W(110), with half a layer of O in threefold hollows (2×1), surface W atom (bonded to O and 10 W, and to Cl of the adsorbate; 1.1 Å below the adsorbate-free surface's top heavy atom; one of 2 alike) beside the adsorbed product of the step MoO2Cl2 → MoO2Cl* + Cl*, coverage 0.88 per nm² by RPBE ΔSCF on r²SCAN+rVV10 geometries (remark: its lab check passed, but had no case like this; the product may have lower forms) → W 4f7/2 core-level binding energy relative to EF (calibrated against one experimental peak) 31.57 eV, W 4f7/2 core-level shift with respect to the substrate line 0.18 eV